First-principles data

* rutile TiO2 (P42/mnm), Al on Ti's site, charge +1, spin 1, about Cs symmetry, nucleus: Ti with 6 O at 1.83 to 2.15 Å, 2.15 Å from the atom with the most spin: PBEsol on HSE06 geometries ⁴⁷Ti isotropic hyperfine coupling constant 2.20 MHz, A_dip(⁴⁷Ti) (A∥ = A_iso + 2A_dip) -0.05 MHz, CQ(⁴⁷Ti) 16.5 MHz, site spin magnetisation (Voronoi-cell integration) -0.030 electrons